DFT results

1. amorphous Al2O3 with 7.2 OH per nm², Al atom (bonded to O and 2 C, and to O of the surface) of intact adsorbed AlMe2(OiPr), coverage 0.90 per nm²: r²SCAN ΔSCF on r²SCAN+rVV10 geometries (remark: not checked against measurements; one small patch, and a learned potential made the glass; the surface is metastable, as it has a lower form; a bond of the surface opens) Al 2p3/2 CLS (ref. Al bonded to O and 2 C in gas-phase DMAI) -0.83 eV, initial-state part of the Al 2p3/2 shift (relative to Al bonded to O and 2 C in gaseous AlMe2(OiPr)) 0.03 eV, final-state (screening) part of the Al 2p3/2 shift (relative to Al bonded to O and 2 C in gaseous AlMe2(OiPr)) -0.86 eV